Computed values

Crystal	Symmetry	System	Method	Result	expt.
Nd3Ac5O12	P3m1	O monovacancy (VO)	the study of a defect (r²SCAN, against HSE06's band edges)	E_form (mid-gap Fermi level, growth conditions favoring the defect) -2.04 eV	-
BiSe (bismuth monoselenide)	I4/mmm	-	vdW-DF3-opt2	ρ 7.94 g/cm3; energy relative to competing phases 101 meV/atom; electronic DOS g(E_F) 0.23 per eV per atom	BiSe (hexagonal, P-3m1): density 8.4 g/cm³
Cs2TlBiSe3	P-1	-	r²SCAN+rVV10	magnetization M 0.00 μ_B/atom	-
Hf2ZrAlN	Cmcm	-	DFT (r2SCAN)	magnetization M 0.00 μ_B/atom	-